{"compound": "P2Te2S(0001) surface", "space_group": "R-3m, no. 166", "method": "r²SCAN+rVV10", "ionization potential (IP) [eV]": 4.57}
{"compound": "CaY2S3", "space_group": "C2/m, no. 12", "method": "r2SCAN", "minimum ħω_p over polarizations [eV]": 4.19, "ωp,mid/ωp,max (principal values)": 0.99, "planar-surface αs [%]": 33, "daylight transmittance at a film thickness of 10 nm [%]": 87, "plasmonic quality factor −ε1/ε2 at 633 nm": 2.88, "reflectance at 633 nm [%]": 77}
{"compound": "Ca2OBr2", "space_group": "Ibam, no. 72", "method": "r2SCAN", "average volume per atom [Å³/atom]": 23.9}
{"compound": "KSr3Ti2Ta2O12", "space_group": "P4/mmm, no. 123", "method": "r2SCAN", "bulk elastic modulus [GPa]": 193}